{"formula": "rhombohedral Pb7SSe5Te", "sg": "R3m, rhombohedral", "xc": "HSE06", "calculated bandgap [eV]": 0.82}
{"formula": "orthorhombic Co2BiSbO8", "sg": "Immm, orthorhombic", "xc": "PBEsol", "calculated bandgap [eV]": 0.00}
{"formula": "tetragonal Ni3Pt4Cu", "sg": "P4/mmm, tetragonal", "xc": "MVS", "calculated bandgap [eV]": 0.00}
{"formula": "monoclinic HfZr2Se3Te2S", "sg": "Cm, monoclinic", "xc": "r2SCAN+D3(BJ)", "remark": "doubtful: the gap is so narrow that the bands may be crossed or inverted", "calculated bandgap [eV]": 0.05}
{"formula": "Si3GeSn2", "sg": "P3m1", "case": "-3% biaxial strain in the (0001) plane", "xc": "vdW-DF-cx", "calculated bandgap [eV]": 0.00}
{"formula": "orthorhombic dicalcium ruthenate", "sg": "Cmce, orthorhombic", "case": "pressurized to 8 GPa", "xc": "HSE06", "calculated bandgap [eV]": 0.00}
{"formula": "cubic Ta7Ni", "sg": "Im-3m, cubic", "case": "+2.25% biaxial strain parallel to (110), zero out-of-plane strain", "xc": "HSE06", "calculated bandgap [eV]": 0.00}
{"formula": "triclinic Mg4Pb4Te3SSe4", "sg": "P1, triclinic", "xc": "MN12-SX", "calculated bandgap [eV]": 1.45}